Computed values

Crystal, System, Theory, Remark, Thermochemical reaction threshold ΔE(0 K) [eV]
gas-phase ion-pair formation e⁻ + LaMeCl2 → LaCl2⁺ + CH3⁻ + e⁻, -, r2SCAN-D4//ωB97X-D3(BJ), not checked against measurements, 8.63
the gas-phase dissociative ionization e⁻ + SnMe2Br2 → SnMe2Br + Br⁺ + 2 e⁻, -, PBE0-D3(BJ)//ωB97X-D3(BJ), not checked against measurements, 15.21
gas-phase dissociative ionization e⁻ + Ir(acac)(CO)2 → Ir(acac)(CO) + CO⁺ + 2 e⁻, acac: acetylacetonato, B2GP-PLYP-D3(BJ)//ωB97X-D3(BJ), not checked against measurements, 17.20
electron-attachment-induced cleavage of vapor-phase C3F6 into neutral CF3CFCF and the atomic fluorine anion, parent molecule: hexafluoropropene, ωB97M-V//ωB97X-D3(BJ), not checked against measurements, 2.15
reaction TaCl4(O2CH)(g) + e⁻ → TaCl4⁺(g) + O2CH⁻(g) + e⁻, -, PBE0-D3(BJ)//ωB97X-D3(BJ), not checked against measurements, 7.86
the gas-phase dissociative ionization e⁻ + Mo(NH3) → Mo⁺ + NH3 + 2 e⁻, -, PBE0-D3(BJ)//ωB97X-D3(BJ), not checked against measurements; a ground state's spin is unsure, 7.43
gas-phase dissociative ionization e⁻ + PH2(NEtMe) → PH2⁺ + NEtMe + 2 e⁻, -, r2SCAN-D4//ωB97X-D3(BJ), not checked against measurements, 12.60
NH2⁻ + AlF2 fragmentation channel in DEA to gaseous AlF2(NH2), -, B2GP-PLYP-D3(BJ)//ωB97X-D3(BJ), not checked against measurements, 3.92
gas-phase dissociative electron attachment e⁻ + nPrNH2 → C2H5⁻ + CH2NH2, parent molecule: propylamine, r2SCAN-D4//ωB97X-D3(BJ), not checked against measurements, 3.47
the gas-phase dissociative electron attachment e⁻ + Bi(SH)3 → Bi(SH)2 + SH⁻, -, B2GP-PLYP-D3(BJ)//ωB97X-D3(BJ), not checked against measurements, 0.13
gas-phase dissociative ionization e⁻ + InMe2(iPr) → InMe2 + iPr⁺ + 2 e⁻, -, PBE0-D3(BJ)//ωB97X-D3(BJ), not checked against measurements, 9.50
process GeH2F2(g) + e⁻ → GeHF2(g) + H⁺(g) + 2e⁻, -, CCSD(T)//ωB97X-D3(BJ), not checked against measurements, 17.22
BaI⁺ + I + 2e⁻ channel in electron ionization of gaseous BaI2, -, PBE0-D3(BJ)//ωB97X-D3(BJ), not checked against measurements, 8.79
gas-phase dissociative ionization e⁻ + InMe2(NHMe) → InMe2⁺ + NHMe + 2 e⁻, -, CCSD(T)//ωB97X-D3(BJ), not checked against measurements, 8.87
the gas-phase dissociative ionization e⁻ + LaCl3(OH2) → LaCl2(OH2)⁺ + Cl + 2 e⁻, -, ωB97M-V//ωB97X-D3(BJ), not checked against measurements, 10.81
gas-phase dissociative electron attachment e⁻ + GaCl2(NMe2) → GaCl(NMe2)⁻ + Cl, -, PBE0-D3(BJ)//ωB97X-D3(BJ), not checked against measurements, 2.02
process CHBr2(g) + e⁻ → CBr2(g) + H⁺(g) + 2e⁻, -, ωB97M-V//ωB97X-D3(BJ), not checked against measurements, 17.18
the gas-phase ion-pair formation e⁻ + Nb(NtBu)F3 → Nb(NtBu)F2⁺ + F⁻ + e⁻, -, r2SCAN-D4//ωB97X-D3(BJ), not checked against measurements, 10.49
gas-phase dissociative ionization e⁻ + TeMe(NCO) → Te(NCO)⁺ + CH3 + 2 e⁻, -, ωB97M-V//ωB97X-D3(BJ), not checked against measurements, 10.96
the gas-phase dissociative electron attachment e⁻ + CdCl2 → CdCl + Cl⁻, -, B2GP-PLYP-D3(BJ)//ωB97X-D3(BJ), not checked against measurements, 0.30
CBr2⁻ formation by electron attachment to gas-phase CHBr2 with loss of a neutral hydrogen atom, -, PBE0-D3(BJ)//ωB97X-D3(BJ), not checked against measurements, 1.80
the gas-phase dissociative electron attachment e⁻ + Ta(NEt)I3 → TaI3⁻ + NEt, -, ωB97M-V//ωB97X-D3(BJ), not checked against measurements; the double hybrid and the other functionals disagree, 4.12
gas-phase dissociative electron attachment e⁻ + GeH2(PMe3) → GeH(PMe3) + H⁻, -, CCSD(T)//ωB97X-D3(BJ), not checked against measurements, 2.25
the gas-phase dissociative ionization e⁻ + PCl2(NHtBu) → PCl(NHtBu) + Cl⁺ + 2 e⁻, -, ωB97M-V//ωB97X-D3(BJ), not checked against measurements, 16.53
Ir(CO)3⁺ + F + 2e⁻ channel in electron ionization of gaseous IrF(CO)3, -, PBE0-D3(BJ)//ωB97X-D3(BJ), not checked against measurements, 12.30
gas-phase ion-pair formation e⁻ + iPr-amd → (CH3)2CHNC(CH3)N⁻ + iPr⁺ + e⁻, "parent molecule: the neutral radical of the N,N'-diisopropylacetamidinato ligand", ωB97M-V//ωB97X-D3(BJ), not checked against measurements, 8.51
gas-phase dissociative ionization e⁻ + GaMe2(NEt2) → GaMe2 + NEt2⁺ (rearranged) + 2 e⁻, -, r2SCAN-D4//ωB97X-D3(BJ), not checked against measurements, 8.39
process HfF3(NH3)(g) + e⁻ → HfF2(NH3)(g) + F⁺(g) + 2e⁻, -, B2GP-PLYP-D3(BJ)//ωB97X-D3(BJ), not checked against measurements; the spin-orbit correction may lower a closed shell slightly too much, 24.06
Cd⁺ production in the gas phase through e⁻ + CdH → Cd⁺ + H + 2e⁻, -, r2SCAN-D4//ωB97X-D3(BJ), not checked against measurements, 9.77
gas-phase dissociative ionization e⁻ + n-C3F7OCH3 → CH3OCFCF2CF3 + F⁺ + 2 e⁻, parent molecule: heptafluoropropyl methyl ether, r2SCAN-D4//ωB97X-D3(BJ), -, 22.53
MoO2⁻ formation by electron attachment to gas-phase MoO2H with loss of a neutral hydrogen atom, -, r2SCAN-D4//ωB97X-D3(BJ), not checked against measurements, 1.04
OH⁻ + IrO2(OH) fragmentation channel in DEA to gaseous IrO2(OH)2, -, B2GP-PLYP-D3(BJ)//ωB97X-D3(BJ), not checked against measurements, -0.38